DFT results

When BiMg (space group P-6m2) (ε<sub>biax</sub> = -2% in the (0001) plane) is calculated with PET-OMAD-S (machine-learned potential), the energy relative to the unstrained cell is 1.309 meV/atom and the mean in-plane stress, positive in tension is -0.310 GPa.